{"compound": "otherwise H-covered Si(110)", "system": "reaction C2H4(g) → C2H4* (addition to dangling bonds; one C atom bonds to each site) at two top atoms that face each other across a trough (bare Ge and bare Ge), 1.25 nm² cell", "method": "RPBE//r²SCAN+rVV10", "remark": "r2SCAN+rVV10 missed its lab check on barriers", "activation barrier (from the adsorbed state) [eV]": 0.06, "transition-state energy (relative to the separated reactants) [eV]": 0.22, "reverse barrier [eV]": 1.72, "overall barrier (largest rise from any state to a later one) [eV]": 0.22}
{"compound": "F-Si(100) surface (2×1, 1 F on each dimer atom)", "system": "etch step (*Si)2SnF2 → the surface without it + SnF2(g) (SnF2 leaving; once the site has reacted with 1 F2; Sn in place of the reacting Si atom), 1.18 nm² cell", "method": "HSE06-D3(BJ)//r²SCAN+rVV10 with a ωB97M-V cluster correction", "remark": "r2SCAN+rVV10 missed its lab check on barriers; a higher saddle may lie on the way; the saddle covers only a later part of the step; the saddle may be that of another motion", "activation barrier [eV]": 1.37, "overall barrier (largest rise from any state to a later one, desorption included) [eV]": 2.21}